Ca2AgIn (Pmma), (110) surface, 9.1 Å film | r²SCAN (remark: doubtful: it includes the strain energy of another functional's geometry) | specific surface energy: 0.75 J/m2
(100) Fe5Rh surface (C2/m, #12), 12.9 Å film | r²SCAN | specific surface energy: 2.49 J/m2
(010) Pb3STe3Zn surface (Amm2, #38), 11.8 Å film | HSE | specific surface energy: 0.19 J/m2
(100) IrPd3 surface (I4/mmm, #139), 5.8 Å film | r2SCAN+SOC (remark: doubtful: it includes the strain energy of another functional's geometry) | specific surface energy: 2.02 J/m2
(110) AlRu4Ti5 surface (P4/mmm, #123), 8.7 Å film | r²SCAN | specific surface energy: 2.44 J/m2
CoPtNi2Al2 (P4mm), (110) surface, 6.0 Å film | SOGGA (remark: doubtful: it includes the strain energy of another functional's geometry) | specific surface energy: 2.14 J/m2
(111) Al2OSc6 surface (Fm-3m, #225), 10.1 Å film | HSE (remark: doubtful: it includes the strain energy of another functional's geometry) | specific surface energy: 1.33 J/m2
(010) Co4NiPd surface (Amm2, #38), 7.6 Å film | HSE (remark: doubtful: it includes the strain energy of another functional's geometry) | specific surface energy: 1.22 J/m2
(001) BaSn2Zn surface (Cmcm, #63), 9.5 Å film | HSE12s (remark: doubtful: it includes the strain energy of another functional's geometry) | specific surface energy: 0.57 J/m2
(100) Ag2In3Sn2 surface (C2/m, #12), 8.3 Å film | HSE (remark: doubtful: it includes the strain energy of another functional's geometry) | specific surface energy: 0.38 J/m2
(10-10) Ge2Pd3SiTi3 surface (P-62m, #189), 22.6 Å film | SevenNet-l3i5 (machine-learned potential) | specific surface energy: 1.59 J/m2
(100) GeHgK2Se4 surface (I-42m, #121), 15.9 Å film | PET-OMat-S+D3(BJ) (machine-learned potential) | specific surface energy: 0.35 J/m2
(100) MgTiZn surface (P4/nmm, #129), 7.9 Å film | r2SCAN+D3(BJ) | specific surface energy: 1.72 J/m2
(100) Hf2Si2W surface (P4/mbm, #127), 9.9 Å film | r2SCAN+SOC (remark: doubtful: it includes the strain energy of another functional's geometry) | specific surface energy: 2.77 J/m2
ScInZnSe3 (Cmcm), (110) surface, 11.2 Å film | PET-OMat-S (machine-learned potential) | specific surface energy: 0.33 J/m2
(110) face-centered cubic ruthenium surface, 16.0 Å film | r2SCAN+SOC (remark: doubtful: it includes the strain energy of another functional's geometry) | specific surface energy: 2.92 J/m2